DFT results

C7Ge4Si (P3m1) by DFT-PBEsol (remark: without LO-TO splitting) => top optical phonon 1154 cm-1
MgZr3 (P-6m2) by HISS+SOC (remark: without LO-TO splitting) => top optical phonon 231 cm-1
Al4NAs2Bi (I-4) by DFT (LDA) (remark: without LO-TO splitting) => top optical phonon 555 cm-1
AlGa3TiO8 (Cm) by DFT-PBEsol (remark: without LO-TO splitting) => top optical phonon 793 cm-1